At the r2SCAN+rVV10 level, ordered RuTe<sub>1.5</sub>Se<sub>0.5</sub> in Pm shows a modulus of elasticity in shear of 30.6 GPa, an elastic modulus (E) of 76.7 GPa, a Poisson's ratio σ of 0.25, a crystallographic density D<sub>x</sub> of 7.96 g/cm^3, an inverse volume compressibility of 36.9 GPa and a universal elastic anisotropy index of 3.4.
At the r2SCAN+rVV10 level, B<sub>4</sub>H<sub>10</sub> in P2<sub>1</sub>/c shows a computed minimum direct band gap of 6.49 eV.
According to r2SCAN+rVV10 shifted to the HSE06 gap, AlBaBi<sub>2</sub>Li in I-4m2 has a computed absorption onset relative to the band gap of 0.09 eV, a threshold energy for direct absorption of 10 per micrometer of 1.30 eV, an optical absorption coefficient for vertical transitions at a wavelength of 589 nm of 28 per μm and a theoretical maximum power conversion efficiency of a 0.5 μm thick solar cell from direct absorption of 5.0 %.
At the r2SCAN level, IrMgScZr in F-43m shows an interband ε<sub>2</sub> at 0.5 eV of 47, an interband ε<sub>2</sub> at 0.75 eV of 40, an interband ε<sub>2</sub> at 1 eV of 24, an interband ε<sub>2</sub> at 1.25 eV of 19, an interband ε<sub>2</sub> at 1.5 eV of 17 and an interband ε<sub>2</sub> at 2 eV of 13.
According to r2SCAN, O<sub>4</sub>SrW in Cmc2<sub>1</sub> has a W–O nearest-neighbor distance of 1.78 Å and a Sr–O nearest-neighbor distance of 2.51 Å.
At the r2SCAN+rVV10 level, C<sub>6</sub>H<sub>4</sub>F<sub>2</sub> in P2<sub>1</sub>/c shows an effective mass of holes at 13° to the ab-plane normal of 3.6 m0, a hole effective mass at 13° from the a axis of 8.7 m0 and a hole effective mass along b of 10 m0.
According to r2SCAN, Cr<sub>3</sub>W<sub>4</sub> in P6/mmm has a mean atomic volume of 14.1 A^3/atom.
At the HSE06 level, AuBr<sub>4</sub>Ca in P2<sub>1</sub>/c shows a largest unsigned sphere-projected magnetic moment among gold sites of 0.40 Bohr magnetons and a largest unsigned sphere-projected magnetic moment among bromine sites of 0.13 Bohr magnetons.
According to HSE06, BBiCrO<sub>5</sub> in C2/c has a computed minimum direct band gap of 0.56 eV.
According to r2SCAN, Fe<sub>6</sub>Ga<sub>6</sub>Lu in Immm has an elastic constant C<sub>44</sub> of 50.5 GPa, an elastic constant C<sub>55</sub> of 78.9 GPa and an elastic constant C<sub>66</sub> of 56.3 GPa.
According to r2SCAN+rVV10, Cl<sub>6</sub>MgPu<sub>2</sub> in C2/m has a depth of the opposite-spin VBM below the overall VBM of 4.15 eV and an opposite-spin CBM relative to the overall CBM of 0.99 eV.
At the r2SCAN level, Pb2LuAl3O8 in Pn-3m shows a modulus of elasticity in shear of 52.7 GPa, an elastic modulus (E) of 136 GPa, a Poisson's ratio σ of 0.29, a crystallographic density D<sub>x</sub> of 6.38 g/cm^3, an inverse volume compressibility of 110 GPa and a universal elastic anisotropy index of 0.61.